Calculated properties

reduced-density amorphous InGaZnO4 (ρ = 4.75 g cm⁻³), O atom (bonded to 2 Ga and 1 Zn at 1.83 to 2.02 Å), pristine, quenched model 3 | r²SCAN with semicore states (remark: such values missed their lab check; a learned potential made the glass) | ¹⁷O QCC (C_Q) 5.87 MHz